With MS2, we obtain for monoclinic ordered Mo$_{0.25}$W$_{0.75}$Te$_2$ [Pm] (remark: doubtful: it includes the strain energy of another functional's geometry) a formation energy of -0.17 eV/atom. With GGA-PBEsol, we obtain for triclinic Pd$_4$Se$_4$TeS$_3$ [P1] a formation energy of -0.28 eV/atom.